Calculated properties

According to ωB97M-V/SMD//B3LYP-D4, the first transition state in the aqueous cleavage of the Si-O bond of Si(OSiH3)F2-OSiH3 (a cluster model of SiO2) by water (1 further explicit water, in pure water, associative path; at this point: Si-O forms) has a Wiberg bond index of the Si–O bond to the leaving group of 0.74, a charge of the central Si in Knizia's intrinsic atomic orbital scheme of 2.02 e, an intrinsic atomic orbital (IAO) charge of the departing oxygen of -1.02 e and a Wiberg index for the partially formed Si-O bond of 0.21.
According to rev-vdW-DF2, the reaction MoO2Cl2* → MoO2Cl* + Cl* on Mo(321) precovered with 12.6 NH per nm² (1.11 nm² cell) (remark: this method missed its lab check on clean surfaces' barriers; a bond is so stretched that an adsorbate may be little more than its pieces; it may split as it lands; the saddle has no imaginary mode on a rigid slab) has an activation barrier relative to the adsorbed reactant of 0.04 eV.
According to HSE06 on r²SCAN geometries, a Ga atom (bonded to 4 O; 2.62 Å from the defect) at interstitial H (charge -1; as H on metal; nearest metals In at 2.0 Å, In at 2.0 Å, Ga at 2.6 Å, Zn at 3.2 Å and In at 3.3 Å) in amorphous In-Ga-Zn-O (In:Ga:Zn = 2:3:1) (remark: such values missed their lab check; a learned potential made the glass; usually not the lowest form at this charge) has a ⁷¹Ga quadrupole coupling constant (C_Q) of -17.5 MHz.
At the r²SCAN level, cubic cobalt disilicide in Fm$\bar{3}$m (fluorite structure, (110)[001] shear, other stress components relaxed) (remark: past the first instability in r2SCAN) shows a d(Si–Si) (most elongated Si–Si bond, shear strain γ = 14%) of 2.896 Å.
At the DD-PBE0 on HSE06 geometries level, the ($\mathrm{Zr_{Al}}$ + $\mathrm{C_{N}}$) complex in wurtzite aluminium nitride in P6$_{3}$mc (charge +1, spin 1/2, about C3v symmetry, nucleus: Al with 4 N at 1.88 to 1.96 Å, 7.04 Å from the atom with the most spin) shows a quadrupole coupling constant C$_{Q}$(²⁷Al) of 5.46 MHz and a net unpaired spin inside the atomic Voronoi polyhedron of 0.001 electrons.
According to PBEsol on HSE06 geometries, the ($\mathrm{v_{O}}$ + $\mathrm{v_{O}}$) complex in zircon (ZrSiO$_{4}$) (charge +1, spin 1/2, about C2v symmetry, nucleus: Zr with 7 O at 2.05 to 2.25 Å, 3.7 Å from the atom with the most spin, mean of 2 alike) (remark: hardly checked against measurements for such a metal; much of the isotropic part may be the PAW potential's error; the isotropic part is numerically unsure by about 3 MHz; the orbital term is left out, and may be large; the isotropic part lacks core polarization) has an isotropic ⁹¹Zr HFCC of -13.3 MHz.
At the HSE06 level, the ($\mathrm{Si_{Zr}}$ + $\mathrm{C_{O}}$) complex in monoclinic zirconium oxide (charge +1, spin 1/2, on the O site with 4 Zr at a mean 2.21 Å, about C1 symmetry, nucleus: O with 1 Si at 1.65 Å and 2 Zr at 2.13 to 2.20 Å, 2.68 Å from the atom with the most spin) (remark: this charge is never the stable one) shows a local p-channel spin population (PAW-sphere projection) of 0.006 electrons.
According to r²SCAN+rVV10, the reaction F* + SiMe3* → SiMe3F (ligand's removal by a reducing agent's fragment; following SiMe3F → SiMe3* + F*; the grafted Si is bonded to three W of the surface) on bare W(110) (1.13 nm² cell) (remark: not checked against measurements) has a reaction barrier of 0.79 eV.
At the harmonic transition-state theory on RPBE//rev-vdW-DF2 level, the reaction Ti(N(CH3)2)3(Cp)* → Ti(N(CH3)2)3* + (Cp)* on Si-terminated C54-TiSi2(111) precovered with 17.6 Ti per nm² (1.82 nm² surface supercell) (remark: the program warned about an electronic state; may be too fast, as any rise to the separated fragments isn't counted) shows a log10 γ at 300 °C, γ = reaction probability per gas-surface collision of 0.0.
At the LDA on r²SCAN+rVV10 geometries level, (0001)-oriented wurtzite-type Al$_{0.86}$Sc$_{0.14}$N between N-terminated WN(0001) electrodes at zero bias (monodomain layer 8 cation planes thick, lower-fraction cation ordered into zigzag chains, abrupt junctions, WN (NiAs prototype) strained to be commensurate with the layer) (remark: not checked against measurements; an electrode reconstructed) shows an electric field across the film thickness (negative when opposing the polarisation) of 1.6 MV/cm.
According to HSE06, the point defect $\mathrm{Na_{Nb}}$ in B-niobia in C2/c (remark: this charge state isn't settled) has a nearest-neighbor Na-O distance (charge state -1) of 2.14 Å, an off-centre displacement of the Na atom at charge -1 of 0.34 Å, a nearest-neighbor Na-O distance (charge state -4) of 2.14 Å and an off-centre displacement of the Na atom at charge -4 of 0.11 Å.
At the r²SCAN level, yttrium diffusion by exchange with a vacancy in orthorhombic titanium monosilicide in Pnma (on the Ti site, paired with a V_Ti, axes b < c < a) shows a Bader charge of Y in the lowest-energy configuration of 1.43 e, an Y magnetic moment in the lowest-energy configuration of 0 μ_B, a relaxation volume Ω$_{rel}$ of the lowest-energy state of 11.6 Å3, a shortest Y-Si distance in the lowest-energy state of 2.66 Å and a shortest Y-Ti distance in the lowest-energy state of 3.22 Å.
At the rev-vdW-DF2 level, Sb adatom on a freestanding GaSe monolayer (remark: not checked against measurements) shows an E^f[X^0] with μ_Sb fixed at bulk elemental Sb of 2.66 eV.
According to r²SCAN, the ($\mathrm{La_{Hf}}$ + $\mathrm{F_{O}}$) complex in monoclinic hafnium dioxide in P2$_{1}$/c (q = -2, 3-fold coordinated O site, host O–Hf bond lengths 2.04–2.14 Å) (remark: such values missed their lab check) has an initial-state O 1s core-level binding-energy shift relative to the perfect crystal (single atom 3.1 Å from the defect center, lower value of the 2 inequivalent sites at that distance) of -0.73 eV, an initial-state chemical shift of the oxygen 1s binding energy, referenced to the perfect lattice, for the atom with the higher value of 2 distinct kinds lying 3.1 Å from the centre of the defect of -0.24 eV, an initial-state O 1s core-level shift ΔE$_{B}$ with respect to the perfect crystal for the atom at 3.6 Å from the defect centre of -0.62 eV, an initial-state O 1s core-level binding-energy shift relative to the perfect crystal (single atom 3.8 Å from the defect center, lower value of the 2 inequivalent sites at that distance) of -0.54 eV and an initial-state chemical shift of the oxygen 1s binding energy, referenced to the perfect lattice, for the atom with the higher value of 2 distinct kinds lying 3.8 Å from the centre of the defect of -0.27 eV.
According to HSE06-D3(BJ), the band of the S-H stretch of SH bonded to Hf (one mode per cell) at the reacting site after the step O-HfBr3* + H2S → O-HfBr2(SH)* + HBr (earlier: HfBr4 binds at O-H and loses Br as HBr) on α-cristobalite SiO2(101) with 4.9 single silanols per nm² (1.6 nm² cell) (remark: such values missed their lab check in r2SCAN+rVV10; the product may have lower forms) has a harmonic wavenumber of 2705 cm-1.
According to HSE06 ΔSCF on r²SCAN+rVV10 geometries, a C atom (in C2H3O2; bonded to 2 O and C) of reacted acetic acid (split into C2H3O2 (on Si) and H (on N)) on clean β-Si$_{3}$N$_{4}$(10$\bar{1}$0) slab (at a coverage of 0.76/nm²) (remark: its lab check passed, but had no case like this; other products may be lower; less sure, as electrons probably drifted into a level that the hole pulls down) has an E$_{B}$(C 1s) (adsorbate-free surface E$_{vac}$ = 0, calibrated to one experimental line) of 295.41 eV.
According to LAK on r²SCAN geometries, an O atom (neighbours Ga at 1.84 Å (which has 4 O), Zn at 1.94 Å (4 O), In at 2.05 Å (3 O); 3.66 Å from the defect) at an O vacancy holding one H (charge 0; as H on metal; the missing O was bonded to 2 In and 2 Zn; nearest metals Zn at 1.8 Å, Zn at 2.0 Å, Ga at 3.3 Å, In at 3.3 Å and In at 3.4 Å) in a-InGaZnO$_{4}$ (low density, 5.24 g/cc) (remark: a learned potential made the glass; it may ionize in a larger cell; this form is never the stable one in HSE06) has an integrated s spin density within the atom's PAW sphere of 0.008 electrons and a l = 1 projected spin population in the atom's PAW augmentation sphere of 0.085 electrons.
At the HSE06 level, Pd migration by the interstitial mechanism in CuAu-I ordered InGaAs2 in P-4m2 (an ordered alloy, path: the lowest for long-range travel within one plane, charge 0) (remark: a rival form or path lies close; not checked against measurements) shows a ΔV$_{m}$ (> 0 if the migration barrier rises under compression) of 4.4 Å3, a strain derivative of the migration barrier for biaxial strain in the (001) plane (tensile positive) of -10 meV/% and a slope of the migration barrier with tensile strain under uniaxial stress along [100] of the tetragonal cell of -5 meV/%.
According to r²SCAN, an In atom (bonded to 5 O and 1 H; to 6 O without the defect; 1.96 Å from the defect) at interstitial H (charge -1; as H on metal; nearest metals In at 1.8 Å, In at 2.0 Å, Ga at 2.8 Å, Ga at 2.8 Å and In at 3.2 Å) in amorphous In-Ga-O with In:Ga = 1:5 (remark: not checked against measurements; a learned potential made the glass; usually not the lowest form at this charge; includes a lasting rearrangement of the glass; without the cell's charged background, about 0.2 eV higher per unit of positive charge; with the core hole its sign may differ) has an initial-state indium 1s core-electron binding energy minus its mean value in the film without defects of 0.06 eV and a defect-induced initial-state shift in the In 1s binding energy of the same atom of 0.00 eV.
At the PBEsol on HSE06 geometries level, interstitial C (charge -1; spin moment 1 μB; 0.9 Å into the 4H-SiC from the interface; nearest its centre are C at 0.0 Å, C at 1.5 Å and C at 1.6 Å) in a stack of SiO$_{2}$ on a 4H-SiC(1$\bar{1}$00) substrate (remark: atoms' shifts narrowly missed their lab check; one small model of the interface; includes a wider rearrangement of the stack; atoms move off their sites) shows a defect-induced ΔE$_{B}$(C 1s) (initial state, one atom 3.1 Å from the defect center, lower of 2 distinct values there) of -0.65 eV and an initial-state C 1s core-electron binding energy shift (ΔCEBE) induced by the defect on one atom lying 3.1 Å from its centre, the higher in value of 2 classes at that radius of -0.38 eV.
At the r²SCAN level, the ($\mathrm{C_{Al}}$ + $\mathrm{C_{Al}}$) complex in alpha-aluminium oxide (charge +4, Ci symmetry, local vibrational mode: the 5th highest of 6, mostly of atoms other than the defect's C and C) (remark: its lab check passed, but had no case like this) shows a harmonic wavenumber of 1039 cm-1 and a harmonic frequency with both ¹²C atoms of the defect replaced by ¹³C of 1038 cm-1.
According to HISS, C on N's site in h-BN in P63/mmc (net spin 0 μB at charge +1 and 1 μB at charge 0) (remark: such barriers missed their lab check, and real ones can be far lower) has a classical thermal barrier for hole capture from the 1D configuration-coordinate model, starting charge state 0 of 0.01 eV and a Marcus activation energy for hole capture by the defect in charge state 0 of 0.01 eV.
According to HSE06 on r²SCAN geometries, an In atom (neighbours O at 2.14, 2.20, 2.20, 2.34 and 2.41 Å; H at 1.79 Å; nearest metal In at 3.18 Å; 1.79 Å from the defect) at an O vacancy holding two H (charge 0; as two H on metals; the missing O was bonded to 3 In; nearest metals In at 2.2 Å, In at 2.3 Å, In at 2.4 Å, In at 3.2 Å and In at 3.2 Å) in amorphous In2O3 (remark: such values missed their lab check, which had only other elements; a learned potential made the glass) has a ¹¹⁵In quadrupolar coupling constant C_Q of -376 MHz and a quadrupole asymmetry parameter η of 0.85.
At the PBEsol level, the perovskite modification of KNbO$_{3}$ (film, (111) orientation, 0% biaxial strain, space group No. 8 (Cm), pseudocubic axes a ≤ b ≤ c) (remark: not checked against measurements; functionals give different space groups) shows a unit cell parameter a of 3.997 Å, a unit-cell dimension b of 4.008 Å, a c of 4.008 Å, a V$_{cell}$/Z of 64.21 Å3, a ⟨B–X–B⟩ angle (B = octahedral cation, X = bridging anion) of 171.8 ° and a largest departure of a unit-cell angle from 90° of 0.1 °.
According to HSE06 on r²SCAN geometries, an O atom (bonded to 2 In and 3 Zn at 1.96 to 2.46 Å) in amorphous In-Zn-O with In:Zn = 1:2 (defect-free quenched configuration #7) (remark: such values missed their lab check; a learned potential made the glass) has a C_Q(¹⁷O) of -2.17 MHz.
According to harmonic transition-state theory on rev-vdW-DF2, *CH$_{3}$CH$_{2}$I → *CH$_{3}$CHI + *H on PF$_{3}$*-precovered Rh(111), 3.0 PF$_{3}$* nm⁻² (1.01 nm² surface supercell) (remark: this method missed its lab check on clean surfaces' barriers; the barrier may be too high, as the path starts above the reactants' lowest state; any barrier to entering the layer is left out; only an estimate, as no saddle converged; may be too fast, as any rise to the separated fragments isn't counted; a reactant or product has no intact minimum; further bonds break past the saddle) has a log₁₀ of the reaction probability per gas-surface collision at 300 °C, without blocking by the layer of 0.0.
At the HSE06 level, the ($\mathrm{v_{Ga}}$ + $\mathrm{F_{O}}$) complex in β-gallia (Ga site: 4-fold O coordination, mean distance 1.84 Å, O site: 3-fold Ga coordination, mean distance 1.91 Å, net moment 2 μB (q = 0) and 1 μB (q = -1)) (remark: the carrier changes its orbital on the way; the host also self-traps holes; from an extrapolated curve; such barriers missed their lab check, and real ones can be far lower) shows a classical thermal barrier for hole capture from the 1D configuration-coordinate model, starting charge state -1 of 0.00 eV.
At the DD-PBE0 on HSE06 geometries level, Sc on Ga's site next to interstitial N in wurtzite GaN in P63mc (charge +2, spin 1/2, about Cs symmetry, nucleus: Ga with 4 N at 1.89 to 2.04 Å, 2.04 Å from the atom with the most spin, mean of 2 alike) (remark: the isotropic part lacks core polarization) shows a ⁶⁹Ga isotropic hyperfine coupling of 31.2 MHz and a Ga-69 dipolar hyperfine constant A$_{dip}$ (A∥ = A$_{iso}$ + 2A_dip) of 21.3 MHz.
At the CCSD(T)//ωB97X-D3(BJ) level, the protonolysis reaction WH$_{3}$Br$_{2}$(g) + H$_{2}$(g) → WH$_{4}$Br(g) + HBr(g) (remark: the same calculation in ωB97M-V missed its lab check on transition metals' reaction enthalpies; strong spin-orbit coupling is left out) shows an enthalpy change of the reaction at 298 K of 151.5 kJ mol⁻¹.
According to rev-vdW-DF2, CH$_{3}$CHI on ethylbenzene-modified Ru(0001) (1.3 ethylbenzene molecules nm⁻²) (1.59 nm² cell, PhEt: ethylbenzene) (remark: this method missed its lab check on clean surfaces; an adsorbed state may be short-lived; the clean surface's cell may differ in width) has a shift in adsorption energy vs. the clean surface (positive if weaker) of 0.08 eV.
At the rev-vdW-DF2 level, Al(CH3CH(CH2)CH3)2(iPr-amd) adsorbed on Al-terminated NiAl(100) (iPr-amd: N,N'-diisopropylacetamidinate) shows a minimum Al-Al bond length between adsorbate and surface of 2.69 Å, a shortest interfacial C–Al bond, adsorbate C to surface Al of 2.14 Å, a shortest interfacial N–Al bond, adsorbate N to surface Al of 2.02 Å, a maximum Al–C bond distance in the adsorbate of 2.12 Å, a max. C-C bond length (adsorbate) of 1.56 Å and a maximum C–N bond distance in the adsorbate of 1.55 Å.
At the PBEsol on HSE06 geometries level, the ($\mathrm{Na_{Zn}}$ + $\mathrm{Na_{Zn}}$) complex in wurtzite zinc(II) oxide in P6$_{3}$mc (charge -1, spin 1/2, about Cs symmetry, nucleus: Na with 4 O at 2.15 to 2.25 Å, part of the defect, 2.25 Å from the atom with the most spin) (remark: another electronic state than HSE06's) shows a C$_{Q}$(²³Na) of 2.90 MHz and a net unpaired spin inside the atomic Voronoi polyhedron of 0.004 electrons.